First-principles data

a mean-field microkinetic model on rev-vdW-DF2 (worse than guessing on published processes) gives thermal ALD of TiAl on Al-terminated γ-TiAl(110) from TiCl4, then Al(N(CH3)2)3, then H2 (doses: 10 Pa for 2 s then 100 Pa for 10 s then 100 Pa for 10 s, with 5 s purges) (remark: this model missed its lab check; saturation is unsure, as dense layers rebuild the surface; no growth of TiAl, with solid TiC favoured; that may be false, as this functional puts deposition too far uphill; not yet steady; the outcome rests on a by-product's vapour pressure, which is very unsure) a net growth per cycle (GPC) of Al at 200 °C of -0.032 atoms/nm² and a net growth per cycle (GPC) of Ti at 200 °C of -0.032 atoms/nm². a mean-field microkinetic model on optB88-vdW//rev-vdW-DF2 (worse than guessing on published processes) predicts that thermal ALD of CoAl on Al/Co-terminated CoAl(110) from Co(EtCp)2, then Al(CH3)2Cl, then H2 (doses: 10 Pa for 2 s then 100 Pa for 10 s then 100 Pa for 10 s, with 5 s purges) (remark: this model missed its lab check; the model has no sink for the precursor's carbon, so any that stays limits growth; no growth of CoAl; that may be false, as this functional puts deposition too far uphill; not yet steady) has a net growth per cycle (GPC) of Al at 100 °C of 0.00 atoms/nm² and a net growth per cycle (GPC) of Co at 100 °C of 0.00 atoms/nm². a mean-field microkinetic model on rev-vdW-DF2 (worse than guessing on published processes) gives RhAl growth by thermal ALD ([RhCl(PF3)2]2 → Al(CH3)2Cl → H2) on RhAl(110) with mixed Al/Rh termination (doses: 10 Pa for 2 s then 100 Pa for 10 s then 100 Pa for 10 s, with 5 s purges) (remark: this model missed its lab check; growth from the precursor alone may be false; self-limited growth) a net growth per cycle (GPC) of Al at 300 °C of 26 atoms/nm² and a net growth per cycle (GPC) of Rh at 300 °C of 26 atoms/nm². a mean-field microkinetic model on r2SCAN+rVV10//rev-vdW-DF2 (worse than guessing on published processes) predicts that thermal ALD of RuAl on Al-terminated RuAl(100) from Ru(acac)3, then AlH3(N(CH3)3) (doses: 10 Pa for 2 s then 100 Pa for 10 s, with 5 s purges, acac: acetylacetonate) (remark: this model missed its lab check; the model has no sink for the precursor's carbon, so any that stays limits growth; some by-products' volatility is assumed; saturation is unsure, as dense layers rebuild the surface; the cycles deposit an excess of the co-reactant's metal, off the film's composition; the amount may depend on the film's assumed reach; the co-reactant alone keeps depositing its own metal) has a net growth per cycle (GPC) of Al at 400 °C of 1600 atoms/nm² and a net growth per cycle (GPC) of Ru at 400 °C of 5.2 atoms/nm². a mean-field microkinetic model on RPBE//rev-vdW-DF2 (worse than guessing on published processes) gives thermal ALD of Al3Ta on Al-terminated Al3Ta(110) from TaCl5, then Al(N(CH3)2)3, then H2 (doses: 10 Pa for 2 s then 100 Pa for 10 s then 100 Pa for 10 s, with 5 s purges) (remark: this model missed its lab check; saturation is unsure, as dense layers rebuild the surface; no growth of Al3Ta, with solid Ta2C favoured; that may be false, as this functional puts deposition too far uphill) a net growth per cycle (GPC) of Al at 100 °C of 0.00 atoms/nm² and a net growth per cycle (GPC) of Ta at 100 °C of 0.00 atoms/nm². a mean-field microkinetic model on rev-vdW-DF2 (worse than guessing on published processes) predicts that thermally activated (plasma-free) ALD of NiAl on NiAl(110) exposing both Al and Ni, exposures in the order NiCl$_2$, AlI$_3$, H$_2$ (doses: 10 Pa for 2 s then 100 Pa for 10 s then 100 Pa for 10 s, with 5 s purges) (remark: this model missed its lab check; growth from the precursor alone may be false; self-limited growth, off the film's composition) has a net growth per cycle (GPC) of Al at 300 °C of 1.9 atoms/nm² and a net growth per cycle (GPC) of Ni at 300 °C of 4.5 atoms/nm². a mean-field microkinetic model on rev-vdW-DF2 (worse than guessing on published processes) gives thermal ALD of Al3Sc on Al/Sc-terminated Al3Sc(111) from ScCl3, then AlCl3, then H2 (doses: 10 Pa for 2 s then 100 Pa for 10 s then 100 Pa for 10 s, with 5 s purges) (remark: this model missed its lab check; saturation is unsure, as dense layers rebuild the surface; etching; that may be false, as this functional puts deposition too far uphill; the amount may depend on the film's assumed reach) a net growth per cycle (GPC) of Al at 400 °C of -11 atoms/nm² and a net growth per cycle (GPC) of Sc at 400 °C of -3.8 atoms/nm². a mean-field microkinetic model on rev-vdW-DF2 (worse than guessing on published processes) predicts that TiI4/Al(C2H5)3 thermal ALD of Al3Ti (TiI4 dosed first) on Al-terminated Al3Ti(110) (doses: 10 Pa for 2 s then 100 Pa for 10 s, with 5 s purges) (remark: this model missed its lab check; saturation is unsure, as dense layers rebuild the surface; no growth of Al3Ti, with solid TiC favoured; that may be false, as this functional puts deposition too far uphill) has a net growth per cycle (GPC) of Al at 200 °C of 0.039 atoms/nm² and a net growth per cycle (GPC) of Ti at 200 °C of 0.11 atoms/nm². a mean-field microkinetic model on optB88-vdW//rev-vdW-DF2 (worse than guessing on published processes) predicts that thermal ALD of CuAl2 on Al-terminated θ-CuAl2(001) from [CuCl]3, then AlI3, then H2 (doses: 10 Pa for 2 s then 100 Pa for 10 s then 100 Pa for 10 s, with 5 s purges) (remark: this model missed its lab check; growth from the precursor alone may be false; saturation is unsure, as dense layers rebuild the surface; self-limited growth, off the film's composition) has a net growth per cycle (GPC) of Al at 200 °C of 0.00 atoms/nm², a net growth per cycle (GPC) of Cu at 200 °C of 3.0 atoms/nm², a net growth per cycle (GPC) of Al at 300 °C of 0.00 atoms/nm², a net growth per cycle (GPC) of Cu at 300 °C of 7.6 atoms/nm², a net growth per cycle (GPC) of Al at 400 °C of 0.00 atoms/nm² and a net growth per cycle (GPC) of Cu at 400 °C of 9.6 atoms/nm². a mean-field microkinetic model on RPBE//rev-vdW-DF2 (worse than guessing on published processes) predicts that thermally activated (plasma-free) ALD of IrAl on IrAl(110) exposing both Al and Ir, exposures in the order IrF$_6$, Al(CH$_3$)$_2$Cl, H$_2$ (doses: 10 Pa for 2 s then 100 Pa for 10 s then 100 Pa for 10 s, with 5 s purges) (remark: this model missed its lab check; saturation is unsure, as dense layers rebuild the surface; no growth of IrAl; that may be false, as this functional puts deposition too far uphill; not yet steady) has a net growth per cycle (GPC) of Al at 100 °C of -0.092 atoms/nm² and a net growth per cycle (GPC) of Ir at 100 °C of 0.00 atoms/nm².